Simulation summary

crystal & space group & case & method & result \\
\hline
CsLa(SeO3)I2 & P21/m & temperature: 300 & Boltzmann equation in r2SCAN & average phonon linewidth-to-frequency ratio at 300 K from the Boltzmann transport equation with r2SCAN 9.40 % \\
trigonal PdCs$_{2}$C$_{2}$ & #164 & - & HSE06 & computed minimum direct energy gap 2.65 eV \\